First-principles data

With optB88-vdW//r2SCAN+rVV10, we obtain for the reaction Ru(C6H6)(chd·H)* + H2 → RuH(C6H6)* + chd·H2 on amorphous SiO2 with 4.1 OH per nm², carrying the product of O-H* + Ru(C6H6)(chd) → O-Ru(C6H6)(chd·H)* (A = 1.45 nm² per cell) (remark: not checked against measurements; a lower path may exist; one patch of a glass that a learned potential made; the precursor's own reaction is doubtful; the reference surface relaxed to a lower form; the slab has a lower form) an activation barrier (from the adsorbed state) of 1.19 eV and a transition-state energy (relative to the separated reactants) of 1.08 eV. Calculations on the etch step (*Si)SiH2(OH) + HF(g) → *SiH + SiH2F(OH)(g) (HF breaking the last Si-Si back bond) on Si(111) with one H on each top Si atom (surface area of 1.15 nm² per cell) with RPBE//r2SCAN+rVV10 (remark: r2SCAN+rVV10 missed its lab check on barriers) yield an activation barrier (from the adsorbed state) of 1.62 eV, a transition-state energy (relative to the separated reactants) of 1.42 eV and a reverse barrier (from the adsorbed products) of 2.70 eV. Calculations on the reaction Cl* + H* → HCl(g) (recombinative desorption) at the two atoms of one dimer (Ge-Cl and Ge-H) on otherwise clean 1 ML Ge/Si(001)-(2×1) (A = 2.36 nm² per surface cell) with HSE06-D3(BJ)//r2SCAN+rVV10 (remark: r2SCAN+rVV10 missed its lab check on barriers) yield an activation barrier of 1.66 eV, a reverse barrier (from the adsorbed products) of 0.09 eV and an overall barrier (largest rise from any state to a later one, desorption included) of 1.93 eV.